Calculated properties

t-phase HfO2 (space group P42/nmc) with 25 cation% Zr, stress-free, one quasi-random Hf24Zr8O64 cell / DFT-PBEsol / shortest pseudocubic lattice parameter: 5.051 angstrom / second-longest pseudocubic lattice parameter: 5.051 angstrom / largest pseudocubic lattice parameter: 5.171 angstrom
antipolar Pbca phase of Hf0.5Zr0.5O2 with Gd substituted on 6.25% of the cation sites and 1.56% of the O sites vacant for charge compensation, clamped to the polar phase's (001) plane at -1% biaxial strain, in its own lowest orientation, one quasi-random Hf15Zr15Gd2O63 cell / DFT-r2SCAN (remark: not checked against measurements) / shortest pseudocubic lattice parameter: 5.020 angstrom / second-longest pseudocubic lattice parameter: 5.134 angstrom / largest pseudocubic lattice parameter: 5.231 angstrom
monoclinic P21/c HfO2 co-doped with La (6.25%) and Ta (6.25%) on the cation sublattice, stress-free, one quasi-random Hf28La2Ta2O64 cell / DFT-HSE06 (remark: not checked against measurements) / shortest pseudocubic lattice parameter: 5.162 angstrom / second-longest pseudocubic lattice parameter: 5.197 angstrom / largest pseudocubic lattice parameter: 5.340 angstrom
tetragonal (P42/nmc) ZrO2 with Lu on 3.12% of the cation sites and Nb on 3.12% of the cation sites, stress-free, one quasi-random Zr30LuNbO64 cell / DFT-r2SCAN (remark: not checked against measurements) / shortest pseudocubic lattice parameter: 5.093 angstrom / second-longest pseudocubic lattice parameter: 5.096 angstrom / largest pseudocubic lattice parameter: 5.230 angstrom
m-ZrO2 (space group P21/c) with substitutional Al at 6.25% and Si at 3.12% of cation sites plus charge-compensating vacancies at 1.56% of O sites, stress-free, one quasi-random Zr29Al2SiO63 cell / r2SCAN+rVV10 (remark: not checked against measurements; the monoclinic phase is strongly distorted) / shortest pseudocubic lattice parameter: 5.121 angstrom / second-longest pseudocubic lattice parameter: 5.126 angstrom / largest pseudocubic lattice parameter: 5.351 angstrom
tetragonal (P42/nmc) phase of ZrO2 doped with Er on 6.25% of cation sites, with 1.56% of the O sites vacant for charge compensation, clamped to the polar phase's (001) plane at +2% biaxial strain, in its own lowest orientation, one quasi-random Zr30Er2O63 cell / DFT-r2SCAN (remark: not checked against measurements; the tetragonal cell is distorted, and is tetragonal only on average) / shortest pseudocubic lattice parameter: 5.117 angstrom / second-longest pseudocubic lattice parameter: 5.188 angstrom / largest pseudocubic lattice parameter: 5.400 angstrom
polar orthorhombic (Pca21) HfO2 with Ba on 3.12% of the cation sites and compensating vacancies on 1.56% of the O sites, clamped to the polar phase's (111) plane at -2% biaxial strain, in its own lowest orientation, one quasi-random Hf31BaO63 cell / DFT-r2SCAN (remark: not checked against measurements) / shortest pseudocubic lattice parameter: 4.997 angstrom / second-longest pseudocubic lattice parameter: 5.050 angstrom / largest pseudocubic lattice parameter: 5.222 angstrom
lanthanum-doped tetragonal Hf0.5Zr0.5O2 (P42/nmc), 6.25% of cation sites, with O vacancies on 1.56% (compensating) plus 1.56% (uncompensated) of O sites, stress-free, one quasi-random Hf15Zr15La2O62 cell / r2SCAN+rVV10 (remark: not checked against measurements; the tetragonal cell is distorted, and is tetragonal only on average) / shortest pseudocubic lattice parameter: 5.106 angstrom / second-longest pseudocubic lattice parameter: 5.111 angstrom / largest pseudocubic lattice parameter: 5.201 angstrom